Calculations on AlClI* dissociation to AlI* + Cl* on the (110) face of Al-terminated D0₂₃ (ZrAl3-type) ZrAl₃ with r²SCAN+rVV10//rev-vdW-DF2 (remark: this method puts whole depositions too far uphill) yield a reaction energy relative to isolated adsorbed species, without coadsorbate interactions of 0.07 eV.
Calculations on the reaction AlH(CH₃)₂* → AlH(CH₃)* + CH₃* on Al/Ni-terminated NiAl(110) precovered with 3.7 (Cp) per nm² (cell cross-section 1.64 nm^2) with rev-vdW-DF2 (remark: this method puts whole depositions too far uphill; the layer rearranges into a higher form than its reference, and a lower one may exist) yield a reaction energy relative to isolated adsorbed species, without coadsorbate interactions of 0.31 eV.
With HSE06-D3(BJ)//r²SCAN+rVV10, we obtain for the etch step CCl4(g) → CCl3 (near the surface, with no covalent bond to it) + Cl (on 1 Sn), where the CCl3 is held as a cation (CCl4 breaking its C-Cl bond) on clean rutile-type SnO₂(110) (supercell cross-section 1.29 nm²) (remark: not checked against measurements; sensitive to the slab's thickness; the product is barely a minimum) an energy change on forming the product from the separated reactants of -0.37 eV.
With r²SCAN+rVV10//rev-vdW-DF2, we obtain for Ti(CH₃)Cl₂* → TiCl₂* + CH₃* on the Si/Ti-terminated C54-TiSi₂(131) surface, indexed with a < b < c (remark: this method puts whole depositions too far uphill) a reaction energy relative to isolated adsorbed species, without coadsorbate interactions of -0.14 eV.
Calculations on CH₃CH₂CH₂CH₃(ads) → CH₃CH₂CH₂CH₂(ads) + H(ads) on HfSi(210) (Si termination, b < c < a setting) with RPBE//rev-vdW-DF2 (remark: not checked against measurements) yield a reaction energy relative to isolated adsorbed species, without coadsorbate interactions of 0.93 eV.
With r²SCAN+rVV10//rev-vdW-DF2, we obtain for the reaction SiH3Cl* → SiH3* + Cl* on Co/Si-terminated CoSi(100) precovered with 13.7 Si per nm² (1.17 nm² cell) (remark: not checked against measurements; the slab's lower magnetic state isn't used) a reaction energy relative to isolated adsorbed species, without coadsorbate interactions of -1.14 eV.
With rev-vdW-DF2//r²SCAN+rVV10, we obtain for the etch step (*Si)GeF3 + HF(g) → *SiH + GeF4(g) (HF breaking the last Ge-Si back bond; once the site has reacted with 2 HF) on Si₀.₅Ge₀.₅(100)-2×1 with one H saturating the dangling bond of each dimer atom (reacting Ge initially has nearest neighbors F at 1.73, 1.75 and 1.75 Å and Si at 2.39 Å and loses its bond to the one at 2.39 Å, 1.22 nm² cell) (remark: not checked against measurements; may include the relief of strain in an etched pit; one random arrangement of the alloy) a reaction energy from separated reactants to separated products of 0.33 eV, a ΔE_rxn from isolated reactants to adsorbed products (before desorption) of 0.02 eV and a desorption energy E_des of the volatile product of 0.31 eV.
With r²SCAN+rVV10//rev-vdW-DF2, we obtain for the reaction SiCl3OH* → SiCl3* + OH* on Mo/Si-terminated tetragonal MoSi2(110) (remark: not checked against measurements) a reaction energy relative to isolated adsorbed species, without coadsorbate interactions of 0.21 eV.
Calculations on the elementary step cyclo[CCHCH₂CHCHCHCHCH]* → cyclo[CCCH₂CHCHCHCHCH]* + H* on the Al/Cu-terminated θ-CuAl₂(101) surface with r²SCAN+rVV10//rev-vdW-DF2 (remark: not checked against measurements) yield a reaction energy relative to isolated adsorbed species, without coadsorbate interactions of 0.08 eV.
Calculations on the etch step *RuCl2 + *Cl → RuCl3(g) (the Ru is an adatom, and takes Cl from the terrace) on Ru(10-10) with a terrace Cl coverage of 1.1 nm⁻² (0.92 nm^2 surface supercell) with r²SCAN+rVV10 (remark: not checked against measurements; its electronic state is in doubt; r2SCAN+rVV10's magnetism here may be an artefact; the open-shell product is less sure) yield a ΔE_rxn including desorption of the products of 7.30 eV.
With rev-vdW-DF2//r²SCAN+rVV10, we obtain for the reaction C(CH3)3* → H* + CH2C(CH3)2(g) (β-hydride elimination; the group's β H atom goes to the In atom that bore the alkyl) at two bonded surface atoms (In-C(CH3)3 and bare P) on otherwise clean InP(111)A-2×2 (1.80 nm² cell) (remark: not checked against measurements) an energy change of reaction, final state = separated products of 1.17 eV.
With RPBE//r²SCAN+rVV10, we obtain for the reaction PH2* + H* → PH* + H2(g) (elimination from an adsorbed fragment; the group's H leaves with the other site's H) at neighbouring atoms of two dimers in one row (Ge-PH2 and Ge-H) on Ge(001)-(2×1):H surface, apart from the reacting sites (periodic surface cell, 2.56 nm²) (remark: not checked against measurements; its electronic state is in doubt; the path's product lies well above the lowest) an energy change of reaction up to the adsorbed products of 1.78 eV and a desorption energy of the gas-phase product of 0.00 eV.